DFT results

ThTe2I2 [#12], gap: HSE06, wavelength: 589, thickness: 500 | r²SCAN with spin-orbit coupling, by independent particles and with the shift to HSE06's gap, at long wavelengths | static refractive index (independent-particle approximation with spin-orbit coupling) 2.68 | Δn(ω→0) (IPA+SOC) 0.688
CdSnAsP [#24], gap: HSE06, wavelength: 589, thickness: 500 | r²SCAN with spin-orbit coupling, by independent particles and with the shift to HSE06's gap, at long wavelengths | static refractive index (independent-particle approximation with spin-orbit coupling) 3.39 | Δn(ω→0) (IPA+SOC) 0.065
TeSe2 [C2], gap: HSE06, wavelength: 589, thickness: 500 | r²SCAN with spin-orbit coupling, by independent particles and with the shift to HSE06's gap, at long wavelengths | static refractive index (independent-particle approximation with spin-orbit coupling) 4.99 | Δn(ω→0) (IPA+SOC) 1.479
Sr3Ga2O6 [#139], gap: HSE06, wavelength: 589, thickness: 500 | r²SCAN with spin-orbit coupling, by independent particles and with the shift to HSE06's gap, at long wavelengths | static refractive index (independent-particle approximation with spin-orbit coupling) 1.887 | Δn(ω→0) (IPA+SOC) 0.040
Pb4La2O7 [#2], gap: HSE06, wavelength: 589, thickness: 500 | r²SCAN with spin-orbit coupling, by independent particles and with the shift to HSE06's gap, at long wavelengths | static refractive index (independent-particle approximation with spin-orbit coupling) 2.21 | Δn(ω→0) (IPA+SOC) 0.075